Simulation summary

According to rev-vdW-DF2, an ordered monolayer of the carboxylic acid C7H6O2 (R-COOH → RCOO* + H*, R = phenyl, H* on a surface anion) on pristine (010) surface of β-Ga2O3 (grafting density 4.37 molecules/nm², 3 per simulation cell) (remark: this kind of calculation missed its lab check; such changes were mostly too negative) has a vacuum level shift ΔE_vac on coating, excluding band bending of -2.16 eV.

According to r2SCAN+rVV10 on rev-vdW-DF2 geometries, an ordered monolayer of the phosphonic acid C6H7O3P (R-PO(OH)2 → RPO3H* + ½ H2, R = phenyl) on bare Rh(111) (4.6 molecules per nm², 2 per cell) (remark: this kind of calculation missed its lab check; such changes were mostly too negative) has a ΔΦ of -2.31 eV.

At the r2SCAN+rVV10 on rev-vdW-DF2 geometries level, an ordered monolayer of the thiol C7H8S (R-SH → RS* + H*, R = benzyl, H* on a surface anion) on bare rutile TiO2(110) (grafting density 3.49 molecules/nm², 2 per simulation cell) (remark: this kind of calculation missed its lab check; sensitive to the slab's thickness; such changes were mostly too negative; protons moved, so the layer isn't quite the equation's product) shows a vacuum level shift ΔE_vac on coating, excluding band bending of -1.21 eV.

According to optB88-vdW on rev-vdW-DF2 geometries, an ordered monolayer of the phosphonic acid C8H19O3P (R-PO(OH)2 → RPO3H* + H*, R = octyl, H* on a surface anion) on bare tetragonal SrTiO3(001), TiO2-ended (grafting density 4.95 molecules/nm², 3 per simulation cell) (remark: this kind of calculation missed its lab check; such changes were mostly too negative; a proton has passed between the heads, so the equation gives their average form) has a vacuum level shift ΔE_vac on coating, excluding band bending of -0.74 eV.

According to optB88-vdW on rev-vdW-DF2 geometries, an ordered monolayer of the carboxylic acid C7H6O2 (R-COOH → RCOO* + ½ H2, R = phenyl) on clean Re(0001) (grafting density 5.08 molecules/nm², 2 per simulation cell) (remark: this kind of calculation missed its lab check; such changes were mostly too negative; noisy by about 0.05 eV) has a ΔΦ of -1.89 eV.

According to optB88-vdW on rev-vdW-DF2 geometries, an ordered monolayer of the carboxylic acid C7H6O2 (R-COOH → RCOO* + ½ H2, R = phenyl) on bare tetragonal W2N(001), of the β-Mo2N type (3.64 molecules per nm², 2 per cell) (remark: this kind of calculation missed its lab check; such changes were mostly too negative; noisy by about 0.05 eV; a carboxylate has bent over, and binds through its carbon too; a ring has leant over, and binds through its carbons) has a ΔΦ of -1.06 eV.

At the optB88-vdW on rev-vdW-DF2 geometries level, an ordered monolayer of the alcohol C4H10O (R-OH → RO* + ½ H2, R = butyl) on clean Ag(111) (grafting density 5.56 molecules/nm², 2 per simulation cell) (remark: this kind of calculation missed its lab check; such changes were mostly too negative; noisy by about 0.05 eV) shows a ΔΦ of -0.68 eV.

At the optB88-vdW on rev-vdW-DF2 geometries level, an ordered monolayer of the phosphonic acid C10H6F17O3P (R-PO(OH)2 → RPO3* + H2, R = 1H,1H,2H,2H-perfluorodecyl) on bare Ta(110) (3.26 molecules per nm², 1 per cell) (remark: this kind of calculation missed its lab check; such changes were mostly too negative; noisy by about 0.05 eV) shows a ΔΦ of -0.83 eV.

At the BEEF-vdW on rev-vdW-DF2 geometries level, an ordered monolayer of the alcohol C4H10O (R-OH → RO* + H*, R = butyl, H* on a surface anion) on bare hexagonal La2O3(0001) (grafting density 2.99 molecules/nm², 2 per simulation cell) (remark: this kind of calculation missed its lab check; such changes were mostly too negative; includes a rearrangement of the surface) shows a vacuum level shift ΔE_vac on coating, excluding band bending of -1.01 eV.

At the rev-vdW-DF2 level, an ordered monolayer of the thiol C7H8S (R-SH → RS* + ½ H2, R = benzyl) on bare Mo(110) (3.58 molecules per nm², 1 per cell) (remark: this kind of calculation missed its lab check; such changes were mostly too negative) shows a ΔΦ of -1.56 eV.

At the BEEF-vdW on rev-vdW-DF2 geometries level, an ordered monolayer of the phosphonic acid C7H9O3P (R-PO(OH)2 → RPO3H* + H*, R = benzyl, H* on a surface anion) on bare rutile SnO2(110) (2.33 molecules per nm², 1 per cell) (remark: this kind of calculation missed its lab check; sensitive to the slab's thickness; such changes were mostly too negative; protons moved, so the layer isn't quite the equation's product) shows a vacuum level shift ΔE_vac on coating, excluding band bending of -0.94 eV.

At the optB88-vdW on rev-vdW-DF2 geometries level, an ordered monolayer of the phosphonic acid C12H27O3P (R-PO(OH)2 → RPO3H* + ½ H2, R = dodecyl) on bare NiAl(110) (3.46 molecules per nm², 2 per cell) (remark: this kind of calculation missed its lab check; such changes were mostly too negative; noisy by about 0.05 eV) shows a ΔΦ of -1.67 eV.

At the rev-vdW-DF2 level, an ordered monolayer of the amine C6H7N (R-NH2 → RNH2*, R = phenyl) on clean Ru(0001) (grafting density 4.54 molecules/nm², 2 per simulation cell) (remark: this kind of calculation missed its lab check; such changes were mostly too negative; not every molecule is bonded to the surface) shows a ΔΦ of -1.82 eV.

At the r2SCAN+rVV10 on rev-vdW-DF2 geometries level, an ordered monolayer of the carboxylic acid C12H25NO2 (R-COOH → RCOO* + H*, R = 11-aminoundecyl, H* on a surface anion) on pristine (-111) facet of monoclinic-phase ZrO2 (grafting density 2.25 molecules/nm², 1 per simulation cell) (remark: this kind of calculation missed its lab check; such changes were mostly too negative) shows a vacuum level shift ΔE_vac on coating, excluding band bending of -0.67 eV.

At the rev-vdW-DF2 level, an ordered monolayer of the aminosilane C15H35NOSi (O-H* + R-SiMe2(NMe2) → O-SiMe2R* + HNMe2, R = 11-hydroxyundecyl) on hydroxylated α-Al2O3(0001), with 15.3 bridging OH per nm² (2.56 molecules per nm², 2 per cell) (remark: this kind of calculation missed its lab check; such changes were mostly too negative) shows a vacuum level shift ΔE_vac on coating, excluding band bending of -0.39 eV.

According to optB88-vdW on rev-vdW-DF2 geometries, an ordered monolayer of the carboxylic acid C12H24O2 (R-COOH → RCOO* + ½ H2, R = undecyl) on bare W(110) (4.04 molecules per nm², 2 per cell) (remark: this kind of calculation missed its lab check; such changes were mostly too negative; noisy by about 0.05 eV; a carboxylate has bent over, and binds through its carbon too) has a ΔΦ of -1.48 eV.